First-principles data

Q: What does PBE+D3(BJ) give for NbS7SeW3 (P3m1) (+2% (0001) biaxial strain, out-of-plane dimension fixed)?
A: The E_strain is 11.60 meV/atom and the ⟨σ∥⟩ (tension positive) is 5.164 GPa.

Q: What does GGA-PBEsol give for Sc2InN3 (scandium indium nitride) (C2/m) (-0.75% uniaxial strain parallel to [001])?
A: The E_strain is 0.717 meV/atom and the longitudinal stress in uniaxial tension (+) or compression (−) is -2.455 GPa.

Task: estimate the CHGNet 0.3.0+D3(BJ) (machine-learned potential) result for rhombohedral barium titanate (+1.6% equibiaxial strain in (10-10)).
Answer: E_strain 2.285 meV/atom and ⟨σ∥⟩ (tension positive) 1.974 GPa

Q: What does GFN1-xTB (tight binding) give for ordered AlP0.75As0.25 (R3m) (+1% uniaxial strain parallel to [11-20])?
A: The E_strain is 0.625 meV/atom and the longitudinal stress in uniaxial tension (+) or compression (−) is 0.925 GPa.

Q: What does GFN1-xTB (tight binding) give for Ge7Si (P3m1) (-0.5% biaxial strain in the (0001) plane)?
A: The E_strain is 0.575 meV/atom and the ⟨σ∥⟩ (tension positive) is -0.750 GPa.

Task: estimate the GGA-PBEsol result for GaAl2N3 (gallium aluminum nitride) (P3m1) (+0.75% equibiaxial strain in (10-10)).
Answer: E_strain 1.458 meV/atom and ⟨σ∥⟩ (tension positive) 2.989 GPa

Task: estimate the GGA-PBEsol result for Ge6Si5Sn (P3m1) (-1.5% equibiaxial strain in (0001)).
Answer: E_strain 5.473 meV/atom and ⟨σ∥⟩ (tension positive) -2.592 GPa

Task: estimate the GGA-PBEsol result for Pb2SeSnTe2 (Cm) (-2.25% equibiaxial strain in (100)).
Answer: E_strain 5.984 meV/atom and ⟨σ∥⟩ (tension positive) -1.363 GPa

Task: estimate the GGA-PBEsol result for Hf2ZrTaO8 (Amm2) (-3% uniaxial strain along [010]).
Answer: E_strain 6.920 meV/atom and longitudinal stress in uniaxial tension (+) or compression (−) -6.644 GPa

Q: What does bond-order (force field) give for Cd2ZnTe3 (cadmium zinc telluride) (Imm2) (-2% equibiaxial strain in (010))?
A: The E_strain is 6.271 meV/atom and the ⟨σ∥⟩ (tension positive) is -1.616 GPa.

Task: estimate the PET-OMAD-S (machine-learned potential) result for a nanosheet of CdGeI6 (strained +0.8% along both in-plane axes).
Answer: E_strain 0.394 meV/atom and average in-plane stress (tensile positive) 0.135 N/m

Q: What does PET-MAD-S 1.6 (machine-learned potential) give for Hf3Nb3Al2C4 (P-3m1) (+0.75% uniaxial strain along [0001])?
A: The E_strain is 0.447 meV/atom and the longitudinal stress in uniaxial tension (+) or compression (−) is 1.097 GPa.

Task: estimate the MACE-MPA-0 (machine-learned potential) result for ScInGa2O6 (scandium indium gallium oxide) (R3) (+0.75% equibiaxial strain in (0001)).
Answer: E_strain 1.377 meV/atom and ⟨σ∥⟩ (tension positive) 2.592 GPa

Task: estimate the MEAM (force field) result for intermetallic MnFe2Co (P2/m) (-2% equibiaxial strain in (001)).
Answer: E_strain 9.444 meV/atom and ⟨σ∥⟩ (tension positive) -6.635 GPa

Q: What does rigid-ion Morse (force field) give for anatase-type zirconia (I41/amd) (-1% uniaxial strain parallel to [001])?
A: The E_strain is 0.808 meV/atom and the longitudinal stress in uniaxial tension (+) or compression (−) is -1.819 GPa.

Q: What does GGA-PBEsol give for ordered Al0.5Ga0.5P (P-4m2) (-1.5% uniaxial strain parallel to [110])?
A: The E_strain is 1.265 meV/atom and the longitudinal stress in uniaxial tension (+) or compression (−) is -1.298 GPa.